First-principles data

SiC₃ in R3m, No. 160, biaxially strained by +0.75% in the (0001) plane by SevenNet-0 (machine-learned potential) => energy relative to the unstrained structure 1.863 meV/atom, mean in-plane normal stress in the tension-positive convention 4.904 GPa
YAl₃O₆ in Pm, No. 6 by MACE-MPA-0 (machine-learned potential) => compression modulus 119 GPa